First-principles data

1. MgCuZn2 (space group I-4m2), on the lattice of MgAgZn2: SOGGA11 density of states within about 0.2 eV of the Fermi level 0.309 states/eV per atom, mean Fermi velocity 9.858 10⁵ m/s
2. Co2GeS4 (space group I-42m): r²SCAN+rVV10 formation energy -0.5 eV per atom
3. ZrAuCu (space group P-6m2): MS-PBEl formation energy -0.5 eV per atom
4. tetragonal CuNiRhTa (space group I-4m2, tetragonal): PBEsol resistivity at 300 K 12 μΩ cm